Relaxed structures from a DFT study of the reaction O-H* + O-Ta(NMe2)4* → (O)2Ta(NMe2)3* + HNMe2 (later ligand exchange; following O-H* + Ta(NMe2)5 → O-Ta(NMe2)4* + HNMe2; the grafted Ta is bonded to two O of the surface) on hydroxylated monoclinic ZrO2(001), with 7.5 bridging OH per nm²

They can include metastable forms, forms that only their symmetry keeps from distorting, and reference structures, such as a clean host or a free molecule. Many lattices were held, and may come from another functional. Learned potentials proposed many of the starting structures, and made any amorphous part.

A slab (8 C, 39 H, 4 N, 72 O, 1 Ta and 32 Zr atoms), relaxed in r2SCAN+rVV10 with the first 36 atoms held:
156
Lattice="10.2553 0 0 0 10.4642 0 0 0 30" pbc="T T F"
H 3.344 1.965 6.001
H 8.471 1.965 6.001
H 3.344 7.197 6
H 8.47 7.197 6.002
O 3.894 1.322 6.456
O 9.021 1.323 6.457
O 3.893 6.554 6.456
O 9.021 6.554 6.457
H 0.603 0.282 6.557
H 5.73 0.278 6.562
H 0.602 5.511 6.561
H 5.73 5.51 6.561
O 4.349 3.903 6.783
O 9.478 3.904 6.783
O 4.349 9.136 6.783
O 9.477 9.136 6.783
O 1.222 0.825 7.076
O 6.349 0.824 7.077
O 1.222 6.057 7.077
O 6.349 6.056 7.077
Zr 3.026 5.014 7.702
Zr 8.153 5.014 7.702
Zr 3.026 10.246 7.702
Zr 8.154 10.246 7.702
Zr 5.121 2.435 7.93
Zr 10.249 2.435 7.93
Zr 5.122 7.667 7.93
Zr 10.249 7.667 7.93
O 1.74 3.493 8.247
O 6.868 3.492 8.246
O 1.74 8.725 8.247
O 6.868 8.724 8.246
O 3.649 1.244 9.036
O 8.777 1.244 9.037
O 3.649 6.476 9.036
O 8.777 6.476 9.037
O 4.065 3.931 9.348
O 9.208 3.925 9.33
O 4.066 9.155 9.339
O 9.203 9.154 9.33
O 0.868 1.633 9.831
O 0.869 6.863 9.842
O 5.979 1.66 9.862
O 5.969 6.897 9.868
Zr 2.494 2.804 10.243
Zr 7.632 2.804 10.238
Zr 2.5 8.029 10.246
Zr 7.633 8.025 10.234
Zr 4.761 0.217 10.673
Zr 9.892 0.221 10.663
Zr 9.901 5.447 10.679
Zr 4.753 5.459 10.688
O 6.466 4.334 10.944
O 1.321 4.278 11.024
O 1.308 9.496 11.005
O 6.461 9.531 10.969
O 3.192 1.345 11.624
O 8.321 1.327 11.62
O 8.327 6.562 11.621
O 3.174 6.575 11.674
O 3.661 3.89 11.942
O 8.806 3.869 11.894
O 3.659 9.103 11.927
O 8.797 9.102 11.908
O 0.428 0.942 12.527
O 5.497 0.862 12.583
O 5.495 6.114 12.618
O 0.419 6.169 12.581
Zr 7.222 4.981 12.848
Zr 2.116 5.004 12.924
Zr 2.102 10.228 12.876
Zr 7.223 10.223 12.851
Zr 4.346 2.421 13.297
Zr 9.514 2.419 13.299
Zr 9.476 7.659 13.304
Zr 4.327 7.652 13.352
O 6.097 3.41 13.524
O 6.016 8.744 13.647
O 0.912 3.571 13.71
O 0.855 8.823 13.74
O 2.773 1.293 14.213
O 7.928 1.288 14.195
O 7.894 6.533 14.188
O 8.364 3.978 14.445
O 2.729 6.522 14.356
O 3.197 9.216 14.5
O 8.331 9.217 14.481
O 3.277 3.977 14.578
O -0.001 1.71 15.265
O 5.079 1.793 15.315
O 10.189 7.009 15.348
O 4.991 7.125 15.387
Zr 6.877 2.743 15.509
Zr 1.699 8.035 15.631
Zr 6.817 8.046 15.586
Zr 1.735 2.851 15.654
Zr 8.965 0.211 15.829
Zr 3.792 0.263 15.83
Zr 8.895 5.45 15.798
O 5.752 4.527 15.965
Zr 3.856 5.463 15.992
O 0.33 4.275 16.341
O 5.651 9.728 16.379
H 6.302 5.149 16.494
O 0.518 9.658 16.492
O 7.505 6.51 16.712
O 2.437 1.333 16.776
O 7.628 1.298 16.756
H 6.281 10.342 16.811
H 1.149 10.295 16.888
O 7.999 3.876 17.026
O 2.355 6.62 17.047
O 8.09 9.095 17.056
O 2.986 9.161 17.055
O 2.801 4.067 17.201
H 0.472 4.676 17.265
H 3.646 8.52 17.343
H 8.595 3.206 17.381
H 8.678 8.443 17.45
H 6.03 7.306 18.145
H 0.101 7.424 18.122
N 4.582 5.747 18.251
H 5.165 3.713 18.426
H 6.501 4.863 18.508
H 8.848 6.556 18.516
H 3.402 2.384 18.593
H 4.39 7.835 18.612
Ta 2.472 5.354 18.732
C 5.124 7.034 18.69
C 5.46 4.696 18.797
N 0.373 5.429 18.759
C 9.9 6.692 18.797
H 1.682 8.271 19.219
H 8.842 4.419 19.264
H 0.07 3.461 19.474
C 3.106 2.448 19.635
C 9.893 4.459 19.576
H 2.313 1.703 19.8
H 5.402 6.99 19.751
H 9.913 7.123 19.809
H 5.41 4.677 19.896
N 2.628 3.783 19.959
C 2.196 8.076 20.159
H 3.043 8.78 20.207
H 3.95 2.179 20.287
N 2.67 6.701 20.252
H 9.907 4.732 20.641
H 1.52 8.326 20.991
C 2.177 3.785 21.346
C 3.497 6.576 21.437
H 1.407 3.014 21.492
H 4.018 5.618 21.463
H 4.251 7.375 21.486
H 1.756 4.748 21.63
H 3.008 3.545 22.025
H 2.89 6.661 22.353

A slab (8 C, 39 H, 4 N, 72 O, 1 Ta and 32 Zr atoms), relaxed in r2SCAN+rVV10 with the first 36 atoms held:
156
Lattice="10.2553 0 0 0 10.4642 0 0 0 30" pbc="T T F"
H 3.344 1.965 6.001
H 8.471 1.965 6.001
H 3.344 7.197 6
H 8.47 7.197 6.002
O 3.894 1.322 6.456
O 9.021 1.323 6.457
O 3.893 6.554 6.456
O 9.021 6.554 6.457
H 0.603 0.282 6.557
H 5.73 0.278 6.562
H 0.602 5.511 6.561
H 5.73 5.51 6.561
O 4.349 3.903 6.783
O 9.478 3.904 6.783
O 4.349 9.136 6.783
O 9.477 9.136 6.783
O 1.222 0.825 7.076
O 6.349 0.824 7.077
O 1.222 6.057 7.077
O 6.349 6.056 7.077
Zr 3.026 5.014 7.702
Zr 8.153 5.014 7.702
Zr 3.026 10.246 7.702
Zr 8.154 10.246 7.702
Zr 5.121 2.435 7.93
Zr 10.249 2.435 7.93
Zr 5.122 7.667 7.93
Zr 10.249 7.667 7.93
O 1.74 3.493 8.247
O 6.868 3.492 8.246
O 1.74 8.725 8.247
O 6.868 8.724 8.246
O 3.649 1.244 9.036
O 8.777 1.244 9.037
O 3.649 6.476 9.036
O 8.777 6.476 9.037
O 4.075 3.925 9.332
O 9.196 3.926 9.345
O 4.073 9.158 9.327
O 9.201 9.157 9.334
O 0.859 1.642 9.846
O 5.977 1.661 9.857
O 0.853 6.873 9.854
O 5.986 6.886 9.86
Zr 2.503 2.795 10.233
Zr 7.624 2.806 10.25
Zr 2.501 8.026 10.228
Zr 7.634 8.034 10.246
Zr 4.761 0.218 10.668
Zr 9.887 0.222 10.675
Zr 4.782 5.441 10.677
Zr 9.879 5.452 10.684
O 1.314 4.287 10.978
O 6.474 4.302 10.998
O 1.316 9.522 10.976
O 6.471 9.551 10.954
O 3.188 1.333 11.624
O 8.308 1.337 11.641
O 3.198 6.56 11.617
O 8.305 6.565 11.671
O 3.669 3.867 11.9
O 8.797 3.875 11.949
O 3.657 9.103 11.886
O 8.801 9.093 11.916
O 0.384 0.908 12.577
O 5.513 0.888 12.582
O 0.39 6.136 12.578
O 5.522 6.105 12.595
Zr 2.085 4.972 12.855
Zr 7.26 4.997 12.931
Zr 2.085 10.217 12.853
Zr 7.239 10.235 12.853
Zr 4.363 2.427 13.299
Zr 9.46 2.417 13.348
Zr 4.333 7.636 13.263
Zr 9.476 7.636 13.339
O 6.075 3.494 13.642
O 6.047 8.723 13.574
O 0.889 3.507 13.665
O 0.893 8.748 13.664
O 2.765 1.289 14.205
O 2.747 6.512 14.185
O 7.883 1.28 14.255
O 7.902 6.539 14.347
O 3.21 3.959 14.455
O 3.228 9.211 14.458
O 8.352 9.225 14.476
O 8.389 4.021 14.581
O 10.177 1.735 15.349
O 5.047 1.842 15.338
O 5.042 7.035 15.258
O 10.216 7.009 15.368
Zr 6.792 8.065 15.508
Zr 1.696 2.762 15.581
Zr 6.884 2.777 15.597
Zr 1.762 8.007 15.592
Zr 3.797 0.251 15.801
Zr 3.832 5.429 15.777
Zr 8.918 0.138 15.902
Zr 8.957 5.546 16.094
O 5.7 9.797 16.138
O 5.673 4.463 16.279
O 0.518 4.406 16.363
O 0.573 9.711 16.353
H 6.299 10.43 16.598
H 6.262 5.145 16.683
O 2.598 6.574 16.735
H 1.191 10.378 16.732
O 2.431 1.3 16.776
O 7.58 1.265 16.817
H 1.121 4.916 16.933
O 7.245 6.528 16.915
O 2.963 3.891 17.043
O 8.066 8.904 17.043
O 3.038 9.13 17.04
O 8.047 3.86 17.12
H 3.652 8.462 17.371
H 3.499 3.222 17.48
H 8.601 3.201 17.551
H 0.559 7.936 17.915
N 9.519 6.307 18.321
H 5.64 5.138 18.522
H 1.389 6.466 18.456
H 4.855 10.379 18.538
C 0.488 7.071 18.577
Ta 7.652 7.64 18.629
H 10.118 9.662 18.56
H 6.629 0.04 18.674
H 0.228 4.52 18.961
N 5.856 8.561 18.993
C 5.744 10.008 19.074
H 8.723 4.56 19.238
C 9.629 5.159 19.237
H 4.461 6.969 19.198
H 9.284 0.431 19.535
H 6.605 4.074 19.541
C 6.082 5.043 19.511
H 3.805 8.577 19.498
C 9.678 9.864 19.534
H 0.485 7.459 19.607
C 4.694 7.947 19.625
N 6.975 6.14 19.808
N 8.612 8.931 19.839
H 5.613 10.322 20.121
H 5.26 4.998 20.244
H 9.815 5.502 20.264
H 0.231 9.824 20.279
H 4.842 7.809 20.708
C 8.037 9.27 21.135
C 7.344 6.075 21.214
H 7.832 10.347 21.195
H 7.101 8.737 21.313
H 7.686 5.06 21.469
H 8.159 6.758 21.455
H 6.488 6.304 21.87
H 8.732 9.021 21.951

A slab (8 C, 39 H, 4 N, 72 O, 1 Ta and 32 Zr atoms), relaxed in r2SCAN+rVV10 with the first 36 atoms held:
156
Lattice="10.2553 0 0 0 10.4642 0 0 0 30" pbc="T T F"
H 3.344 1.965 6.001
H 8.471 1.965 6.001
H 3.344 7.197 6
H 8.47 7.197 6.002
O 3.894 1.322 6.456
O 9.021 1.323 6.457
O 3.893 6.554 6.456
O 9.021 6.554 6.457
H 0.603 0.282 6.557
H 5.73 0.278 6.562
H 0.602 5.511 6.561
H 5.73 5.51 6.561
O 4.349 3.903 6.783
O 9.478 3.904 6.783
O 4.349 9.136 6.783
O 9.477 9.136 6.783
O 1.222 0.825 7.076
O 6.349 0.824 7.077
O 1.222 6.057 7.077
O 6.349 6.056 7.077
Zr 3.026 5.014 7.702
Zr 8.153 5.014 7.702
Zr 3.026 10.246 7.702
Zr 8.154 10.246 7.702
Zr 5.121 2.435 7.93
Zr 10.249 2.435 7.93
Zr 5.122 7.667 7.93
Zr 10.249 7.667 7.93
O 1.74 3.493 8.247
O 6.868 3.492 8.246
O 1.74 8.725 8.247
O 6.868 8.724 8.246
O 3.649 1.244 9.036
O 8.777 1.244 9.037
O 3.649 6.476 9.036
O 8.777 6.476 9.037
O 4.07 3.926 9.336
O 9.203 3.925 9.326
O 4.067 9.158 9.344
O 9.204 9.157 9.332
O 0.862 1.645 9.855
O 5.977 1.648 9.858
O 0.857 6.881 9.851
O 5.981 6.884 9.852
Zr 2.505 2.8 10.245
Zr 7.63 2.795 10.229
Zr 2.497 8.037 10.25
Zr 7.631 8.028 10.233
Zr 4.755 0.218 10.685
Zr 9.907 0.212 10.677
Zr 9.891 5.449 10.668
Zr 4.757 5.455 10.676
O 1.326 4.291 10.982
O 6.454 4.306 10.961
O 1.339 9.527 11.006
O 6.449 9.526 10.973
O 8.329 1.327 11.611
O 3.18 6.57 11.637
O 8.316 6.563 11.623
O 3.177 1.334 11.67
O 3.666 3.865 11.916
O 8.792 3.868 11.884
O 3.67 9.107 11.944
O 8.798 9.099 11.902
O 0.405 0.896 12.597
O 5.509 0.887 12.584
O 0.393 6.132 12.575
O 5.505 6.129 12.588
Zr 7.215 4.988 12.846
Zr 2.112 5 12.866
Zr 2.127 10.229 12.929
Zr 7.22 10.211 12.853
Zr 4.33 2.4 13.334
Zr 9.479 2.421 13.273
Zr 4.341 7.66 13.342
Zr 9.487 7.655 13.299
O 6.033 3.482 13.611
O 0.9 3.535 13.662
O 0.933 8.74 13.656
O 6.04 8.726 13.657
O 7.911 1.287 14.166
O 2.773 6.517 14.245
O 7.892 6.528 14.206
O 2.744 1.308 14.346
O 8.355 3.989 14.439
O 3.221 3.992 14.483
O 8.35 9.203 14.465
O 3.26 9.253 14.563
O 5.067 1.787 15.33
O 10.15 1.82 15.332
O 10.184 7.045 15.326
O 5.045 7.005 15.376
Zr 6.878 2.757 15.531
Zr 1.669 2.831 15.598
Zr 1.754 8.003 15.595
Zr 6.833 7.999 15.591
Zr 8.96 0.188 15.797
Zr 8.932 5.465 15.803
Zr 3.804 5.384 15.891
Zr 3.826 0.307 16.051
O 5.749 4.486 16.242
O 0.544 4.544 16.328
O 0.556 9.679 16.317
O 5.665 9.665 16.343
H 6.356 5.161 16.631
O 7.551 1.227 16.671
H 1.178 5.219 16.684
H 6.298 10.301 16.745
H 1.157 10.355 16.713
O 2.401 6.471 16.789
O 7.565 6.503 16.775
O 2.22 1.282 16.938
O 3.045 3.694 17.017
O 8.164 3.823 17
O 2.95 9.068 17.105
O 8.124 9.092 17.052
H 8.878 3.211 17.218
H 8.689 8.421 17.446
H 3.532 8.413 17.504
H 5.657 2.835 17.984
H 9.153 1.63 18.144
H 0.279 0.513 18.335
N 4.391 1.161 18.315
H 4.958 4.725 18.267
H 6.498 1.379 18.521
C 5.583 1.963 18.64
C 10.061 1.416 18.726
N 0.727 2.532 18.746
Ta 2.744 2.542 18.687
H 3.9 6.109 18.706
H 5.208 9.738 18.826
H 9.368 3.84 19.12
C 4.371 5.176 19.066
H 3.48 9.922 19.2
C 4.44 10.437 19.188
H 0.707 4.564 19.329
C 0.132 3.648 19.477
N 3.393 4.248 19.593
H 9.699 1.178 19.738
H 5.545 2.326 19.677
H 5.089 5.465 19.848
H 4.696 0.252 20.214
H 1.296 0.351 20.264
H 2.284 5.779 20.534
N 2.775 1.829 20.615
H 0.073 3.438 20.557
C 2.813 4.845 20.787
C 1.884 0.779 21.075
H 2.108 4.171 21.269
H 4.402 2.915 21.393
H 3.594 5.11 21.515
H 2.46 10.414 21.516
C 3.701 2.135 21.687
H 1.191 1.137 21.855
H 4.278 1.247 21.99
H 3.164 2.476 22.588

A slab (8 C, 39 H, 4 N, 72 O, 1 Ta and 32 Zr atoms), relaxed in r2SCAN+rVV10 with the first 36 atoms held:
156
Lattice="10.2553 0 0 0 10.4642 0 0 0 30" pbc="T T F"
H 3.344 1.965 6.001
H 8.471 1.965 6.001
H 3.344 7.197 6
H 8.47 7.197 6.002
O 3.894 1.322 6.456
O 9.021 1.323 6.457
O 3.894 6.554 6.456
O 9.021 6.554 6.456
H 0.603 0.282 6.557
H 5.73 0.278 6.562
H 0.602 5.511 6.561
H 5.73 5.51 6.561
O 4.349 3.903 6.783
O 9.478 3.904 6.783
O 4.349 9.136 6.783
O 9.477 9.136 6.783
O 1.222 0.825 7.076
O 6.349 0.824 7.078
O 1.222 6.057 7.077
O 6.349 6.056 7.077
Zr 3.026 5.014 7.702
Zr 8.153 5.014 7.702
Zr 3.026 10.246 7.702
Zr 8.154 10.246 7.702
Zr 5.121 2.435 7.93
Zr 10.249 2.435 7.93
Zr 5.122 7.667 7.93
Zr 10.249 7.667 7.93
O 1.74 3.493 8.247
O 6.868 3.492 8.246
O 1.74 8.725 8.247
O 6.868 8.724 8.246
O 3.649 1.244 9.036
O 8.777 1.244 9.037
O 3.649 6.476 9.036
O 8.777 6.476 9.036
O 4.076 3.924 9.33
O 9.197 3.927 9.343
O 4.077 9.159 9.324
O 9.195 9.157 9.342
O 0.854 1.646 9.852
O 5.983 1.653 9.859
O 0.852 6.878 9.854
O 5.987 6.883 9.857
Zr 2.501 2.796 10.232
Zr 2.505 8.024 10.226
Zr 7.629 8.035 10.249
Zr 7.628 2.805 10.251
Zr 4.766 0.216 10.669
Zr 9.878 0.222 10.68
Zr 4.78 5.44 10.674
Zr 9.883 5.454 10.683
O 1.32 4.297 10.972
O 6.471 4.298 10.998
O 1.317 9.522 10.97
O 6.456 9.526 10.989
O 3.194 1.331 11.618
O 8.308 1.337 11.641
O 3.202 6.558 11.607
O 8.303 6.569 11.667
O 3.67 3.87 11.896
O 8.8 3.876 11.94
O 3.666 9.096 11.876
O 8.79 9.102 11.94
O 0.388 0.902 12.577
O 5.513 0.886 12.596
O 0.381 6.133 12.587
O 5.526 6.11 12.594
Zr 2.09 10.213 12.836
Zr 2.087 4.985 12.852
Zr 7.262 5.008 12.922
Zr 7.225 10.213 12.897
Zr 4.369 2.438 13.289
Zr 9.469 2.415 13.33
Zr 4.359 7.647 13.266
Zr 9.446 7.636 13.351
O 0.909 3.495 13.648
O 6.074 3.513 13.652
O 0.886 8.749 13.653
O 6.051 8.715 13.655
O 2.773 1.298 14.191
O 7.903 1.276 14.246
O 2.783 6.524 14.165
O 7.888 6.523 14.344
O 3.234 9.221 14.419
O 3.222 3.974 14.452
O 8.343 9.202 14.539
O 8.401 4.001 14.557
O 5.034 1.883 15.333
O 5.029 7.034 15.33
O 10.214 7.015 15.34
O 10.191 1.749 15.359
Zr 1.76 8.002 15.539
Zr 1.725 2.751 15.574
Zr 6.883 2.782 15.589
Zr 6.746 8.067 15.691
Zr 3.813 0.254 15.766
Zr 3.839 5.409 15.796
Zr 8.957 0.141 15.894
Zr 9.005 5.492 16.002
O 5.745 9.905 16.105
O 0.573 4.406 16.323
O 0.608 9.708 16.348
O 5.696 4.448 16.351
H 6.355 0.111 16.52
O 2.456 6.465 16.666
H 1.23 10.374 16.726
O 2.452 1.27 16.77
O 7.56 1.257 16.787
H 1.188 5.028 16.767
H 6.305 5.104 16.757
O 7.441 6.465 16.916
O 3.006 3.85 17.044
O 3.087 9.066 16.957
O 8.113 3.827 17.108
H 3.806 8.446 17.141
O 8.181 8.975 17.126
H 8.695 3.131 17.433
H 3.574 3.181 17.44
H 0.364 8.187 18.029
H 5.247 6.041 18.224
N 5.904 8.049 18.216
N 9.649 6.291 18.327
H 1.449 6.82 18.322
H 3.931 7.224 18.352
C 4.968 7.015 18.64
C 0.49 7.258 18.596
Ta 7.975 7.626 18.603
H 6.239 10.101 18.635
H 8.153 0.337 18.732
H 4.534 9.619 18.682
C 5.558 9.296 18.914
H 0.709 4.77 18.974
H 9.251 4.333 19.055
H 7.254 4.795 19.123
C 9.957 5.146 19.195
H 9.853 0.254 19.26
C 8.808 0.021 19.539
H 4.962 6.895 19.73
H 0.542 7.508 19.661
N 8.658 9.073 19.845
H 5.612 9.17 20.006
C 7.048 5.177 20.126
N 7.356 6.599 20.246
H 5.985 4.991 20.338
H 9.933 5.442 20.254
H 8.575 0.633 20.423
H 7.631 4.582 20.845
H 0.169 9.136 21
C 9.377 8.807 21.084
H 9.37 7.747 21.334
C 6.876 7.081 21.526
H 6.98 8.162 21.603
H 5.816 6.827 21.68
H 8.934 9.366 21.921
H 7.433 6.617 22.357

A slab (8 C, 39 H, 4 N, 72 O, 1 Ta and 32 Zr atoms), relaxed in r2SCAN+rVV10 with the first 36 atoms held:
156
Lattice="10.2553 0 0 0 10.4642 0 0 0 30" pbc="T T F"
H 3.344 1.965 6.001
H 8.471 1.965 6.001
H 3.344 7.197 6
H 8.47 7.197 6.002
O 3.894 1.322 6.456
O 9.021 1.323 6.457
O 3.894 6.554 6.456
O 9.021 6.554 6.456
H 0.603 0.282 6.557
H 5.73 0.278 6.562
H 0.602 5.511 6.561
H 5.73 5.51 6.561
O 4.349 3.903 6.783
O 9.478 3.904 6.783
O 4.349 9.136 6.783
O 9.477 9.136 6.783
O 1.222 0.825 7.076
O 6.349 0.824 7.078
O 1.222 6.057 7.077
O 6.349 6.056 7.077
Zr 3.026 5.014 7.702
Zr 8.153 5.014 7.702
Zr 3.026 10.246 7.702
Zr 8.154 10.246 7.702
Zr 5.121 2.435 7.93
Zr 10.249 2.435 7.93
Zr 5.122 7.667 7.93
Zr 10.249 7.667 7.93
O 1.74 3.493 8.247
O 6.868 3.492 8.246
O 1.74 8.725 8.247
O 6.868 8.724 8.246
O 3.649 1.244 9.036
O 8.777 1.244 9.037
O 3.649 6.476 9.036
O 8.777 6.476 9.036
O 4.075 3.921 9.334
O 9.193 3.925 9.349
O 4.071 9.155 9.333
O 9.198 9.155 9.337
O 0.864 1.639 9.84
O 5.99 1.639 9.837
O 5.999 6.866 9.833
O 0.855 6.871 9.852
Zr 2.503 2.798 10.237
Zr 7.62 2.803 10.248
Zr 2.497 8.029 10.234
Zr 7.633 8.028 10.244
Zr 4.757 0.223 10.667
Zr 9.893 0.223 10.672
Zr 4.784 5.448 10.671
Zr 9.88 5.454 10.686
O 1.311 4.283 10.984
O 6.457 4.28 11.013
O 1.312 9.516 10.987
O 6.445 9.513 10.982
O 3.188 1.333 11.626
O 8.315 1.337 11.634
O 3.2 6.561 11.62
O 8.311 6.567 11.666
O 3.67 3.873 11.912
O 3.649 9.113 11.907
O 8.794 9.096 11.92
O 8.789 3.883 11.958
O 5.546 0.944 12.535
O 5.562 6.174 12.54
O 0.396 0.921 12.564
O 0.397 6.147 12.576
Zr 7.237 10.246 12.846
Zr 2.086 4.973 12.861
Zr 7.249 4.997 12.933
Zr 2.085 10.22 12.873
Zr 4.362 2.416 13.305
Zr 9.47 2.42 13.342
Zr 4.324 7.627 13.274
Zr 9.475 7.635 13.341
O 0.887 3.528 13.672
O 6.036 3.545 13.681
O 0.877 8.763 13.68
O 5.959 8.849 13.668
O 2.784 1.28 14.214
O 7.885 1.289 14.243
O 2.738 6.511 14.193
O 7.896 6.541 14.333
O 3.211 3.949 14.478
O 3.211 9.196 14.505
O 8.324 9.221 14.473
O 8.381 4.02 14.601
O 5.105 6.925 15.169
O 5.113 1.735 15.31
O 10.216 1.718 15.296
O 10.202 7.007 15.387
Zr 6.782 8.089 15.492
Zr 1.7 2.768 15.583
Zr 6.887 2.776 15.611
Zr 1.738 8.024 15.61
Zr 3.834 5.434 15.788
Zr 3.818 0.22 15.851
Zr 8.921 0.178 15.882
Zr 8.903 5.561 16.098
O 5.617 4.385 16.345
O 0.452 4.375 16.39
O 5.528 9.536 16.414
O 0.541 9.718 16.357
O 2.469 1.327 16.781
O 7.744 1.392 16.83
O 2.672 6.645 16.752
H 1.168 10.355 16.762
H 6.196 4.985 16.852
O 7.25 6.625 16.922
H 1.043 4.812 17.024
O 2.9 3.932 17.073
O 8.102 8.967 17.058
O 2.906 9.177 17.123
O 7.978 3.937 17.161
H 5.703 9.37 17.408
H 3.423 3.266 17.53
H 3.457 8.465 17.468
H 8.529 3.256 17.563
H 0.67 7.8 17.98
H 5.165 5.944 18.32
H 1.34 6.224 18.427
N 9.464 6.322 18.378
C 0.519 6.923 18.612
Ta 7.758 7.802 18.622
H 0.102 9.594 18.599
H 7.198 0.384 18.72
H 5.452 0.626 18.775
H 5.955 4.526 19.043
N 6.084 9.07 19.012
H 10.202 4.445 19.051
C 6.287 0.042 19.204
C 5.627 5.559 19.232
H 8.454 4.69 19.29
C 9.423 5.18 19.307
H 4.52 7.702 19.452
H 4.06 9.405 19.512
N 6.725 6.403 19.641
C 9.987 9.758 19.608
H 9.702 0.355 19.703
H 0.606 7.265 19.654
C 4.87 8.696 19.729
N 8.841 8.916 19.897
H 4.84 5.529 19.999
H 6.318 0.29 20.275
H 9.634 5.513 20.335
H 0.564 9.58 20.305
H 5.019 8.709 20.822
C 7.007 6.189 21.051
C 8.363 9.188 21.244
H 7.139 5.116 21.254
H 7.929 6.684 21.362
H 7.349 8.811 21.398
H 8.348 10.27 21.433
H 6.185 6.549 21.691
H 9.017 8.733 22.004

A slab (8 C, 39 H, 4 N, 72 O, 1 Ta and 32 Zr atoms), relaxed in r2SCAN+rVV10 with the first 36 atoms held:
156
Lattice="10.2553 0 0 0 10.4642 0 0 0 30" pbc="T T F"
H 3.344 1.965 6.001
H 8.471 1.965 6.001
H 3.344 7.197 6
H 8.47 7.197 6.002
O 3.894 1.322 6.456
O 9.021 1.323 6.457
O 3.894 6.554 6.456
O 9.021 6.554 6.456
H 0.603 0.282 6.557
H 5.73 0.278 6.562
H 0.602 5.511 6.561
H 5.73 5.51 6.561
O 4.349 3.903 6.783
O 9.478 3.904 6.783
O 4.349 9.136 6.783
O 9.477 9.136 6.783
O 1.222 0.825 7.076
O 6.349 0.824 7.078
O 1.222 6.057 7.077
O 6.349 6.056 7.077
Zr 3.026 5.014 7.702
Zr 8.153 5.014 7.702
Zr 3.026 10.246 7.702
Zr 8.154 10.246 7.702
Zr 5.121 2.435 7.93
Zr 10.249 2.435 7.93
Zr 5.122 7.667 7.93
Zr 10.249 7.667 7.93
O 1.74 3.493 8.247
O 6.868 3.492 8.246
O 1.74 8.725 8.247
O 6.868 8.724 8.246
O 3.649 1.244 9.036
O 8.777 1.244 9.037
O 3.649 6.476 9.036
O 8.777 6.476 9.036
O 4.074 3.92 9.332
O 9.194 3.927 9.347
O 4.072 9.156 9.331
O 9.198 9.155 9.341
O 0.863 1.638 9.84
O 5.986 1.647 9.841
O 0.855 6.873 9.85
O 5.994 6.873 9.839
Zr 2.503 2.798 10.238
Zr 7.622 2.803 10.247
Zr 2.498 8.03 10.233
Zr 7.629 8.033 10.246
Zr 4.761 0.222 10.667
Zr 9.893 0.224 10.675
Zr 4.782 5.444 10.67
Zr 9.879 5.458 10.685
O 1.31 4.288 10.981
O 6.462 4.285 11.004
O 1.31 9.513 10.991
O 6.461 9.534 10.971
O 3.192 1.334 11.623
O 8.318 1.339 11.637
O 3.197 6.562 11.616
O 8.309 6.572 11.661
O 3.667 3.873 11.909
O 3.651 9.111 11.901
O 8.796 9.101 11.94
O 8.793 3.885 11.955
O 5.549 6.15 12.544
O 0.401 0.924 12.562
O 5.543 0.931 12.55
O 0.391 6.153 12.582
Zr 2.08 4.973 12.861
Zr 7.252 5.005 12.927
Zr 2.091 10.223 12.874
Zr 7.24 10.245 12.859
Zr 4.369 2.421 13.304
Zr 9.477 2.424 13.335
Zr 4.323 7.62 13.263
Zr 9.462 7.639 13.353
O 5.991 8.794 13.608
O 0.9 3.516 13.667
O 6.047 3.547 13.683
O 0.866 8.781 13.701
O 2.804 1.276 14.209
O 7.897 1.296 14.249
O 2.734 6.507 14.191
O 7.91 6.522 14.319
O 3.22 3.948 14.478
O 3.221 9.185 14.492
O 8.311 9.227 14.524
O 8.391 4.014 14.6
O 5.089 6.931 15.184
O 10.234 1.711 15.299
O 5.116 1.773 15.316
O 10.203 7.02 15.401
Zr 6.703 8.163 15.536
Zr 1.735 2.742 15.588
Zr 6.887 2.785 15.614
Zr 1.74 8.034 15.606
Zr 3.886 0.184 15.84
Zr 3.829 5.429 15.787
Zr 8.947 0.2 15.887
Zr 8.898 5.562 16.044
O 5.563 9.566 16.336
O 0.46 4.379 16.365
O 5.628 4.408 16.373
O 0.558 9.722 16.405
O 2.628 6.613 16.745
O 2.502 1.303 16.78
O 7.756 1.402 16.839
H 1.207 10.37 16.763
H 1.066 4.873 16.942
H 6.21 5.024 16.857
O 7.307 6.668 16.917
O 2.917 3.915 17.078
O 2.95 9.146 17.117
O 7.993 3.96 17.165
O 8.18 9 17.181
H 3.542 8.43 17.375
H 3.45 3.235 17.502
H 8.572 3.274 17.517
H 0.684 7.874 18.102
H 5.877 9.618 18.072
H 5.059 6.566 18.165
H 1.373 6.28 18.431
N 9.503 6.345 18.435
Ta 7.921 7.781 18.624
C 0.554 6.957 18.683
H 10.11 9.839 18.654
H 7.549 0.583 18.896
H 5.426 4.981 18.887
H 10.213 4.437 19.011
C 5.355 6.06 19.089
N 6.174 9.46 19.051
H 8.476 4.693 19.282
C 9.451 5.169 19.317
H 4.419 8.325 19.389
C 6.726 0.271 19.533
H 5.959 1.058 19.503
N 6.615 6.576 19.578
H 0.654 7.231 19.744
C 9.933 9.786 19.728
H 4.543 6.204 19.818
C 4.993 9.123 19.854
H 4.332 9.992 19.963
H 9.633 0.316 20.09
N 8.907 8.801 20.05
H 0.636 9.535 20.204
H 9.686 5.452 20.356
H 7.064 0.157 20.566
H 5.305 8.791 20.849
H 6.774 4.934 20.887
C 6.873 6.03 20.9
H 7.88 6.257 21.25
C 8.761 8.715 21.494
H 6.155 6.417 21.642
H 7.822 8.24 21.779
H 8.764 9.723 21.931
H 9.59 8.161 21.961
